First-principles data

PBEsol gives YLaSi₂O₇ (C2) (remark: without LO-TO splitting) an ω_max(Γ) of 983 cm^-1.
PET-OMAD-S (machine-learned potential) predicts that InCuSc₂O₄ (P6̄m2) (remark: without LO-TO splitting) has an ω_max(Γ) of 712 cm^-1.
PBE+D3(BJ) predicts that gamma-indium(II) selenide (remark: without LO-TO splitting) has an ω_max(Γ) of 222 cm^-1. Measurements on it find a highest zone-centre phonon of 225 cm⁻¹ (γ (3R), single crystal, A1 nonpolar mode, Raman scattering).
r²SCAN predicts that B2 MgAg (Pm3̄m) (remark: without LO-TO splitting) has an ω_max(Γ) of 207 cm^-1.